At the rev-vdW-DF2 level, adsorbed CH₂NH splitting into adsorbed CH₂ and NH on the η2-CuAl(001) slab (Al/Cu-terminated, axes b < c < a) (remark: this method missed its lab check) shows a forward barrier Ea,fwd, referenced to the adsorbed reactant of 1.68 eV and a saddle-point energy with respect to the gaseous reactant of -0.50 eV.

According to HSE06 on r2SCAN geometries, an O atom (bonded to 2 Ga and 1 Zn; to 1 Ga and 2 Zn without the defect; 2.25 Å from the defect) at an O vacancy (charge +2; the missing O was bonded to 2 Ga and 2 Zn; nearest metals Ga at 1.9 Å, Zn at 2.4 Å, Ga at 2.4 Å, Zn at 2.5 Å and Zn at 3.6 Å) in amorphous In-Ga-Zn oxide (In:Ga:Zn = 2:1:3) (remark: such values missed their lab check; a learned potential made the glass; includes a lasting rearrangement of the glass) has a ¹⁷O C_Q of 5.60 MHz.

According to DFT-HSE06, a near-interface H_i at the GaN(0001)/HfO₂ interface (1.2 Å into the GaN from interface 1, the Ga face, (0001), of GaN against HfO2, bonded to 1 N at charge +1, bonded to 1 Ga + 1 Hf at charge -1, Fermi level at the VBM of GaN, against H2 molecules) (remark: one site in one model; its depth differs with its charge; not checked against measurements) has a formation energy, charge state -1 of 2.98 eV.

According to binary-encounter-Bethe (BEB) theory on G0W0 levels//ωB97X-D3(BJ), gaseous As(OH) (name: hydroxoarsenic) (remark: not checked against measurements) has a total cross section for ionization by electron impact at 10 eV of 0.256 Å², a total cross section for ionization by electron impact at 12 eV of 0.700 Å², a total cross section for ionization by electron impact at 15 eV of 1.50 Å², a total cross section for ionization by electron impact at 20 eV of 2.80 Å², a total cross section for ionization by electron impact at 30 eV of 4.55 Å² and a total cross section for ionization by electron impact at 50 eV of 5.84 Å².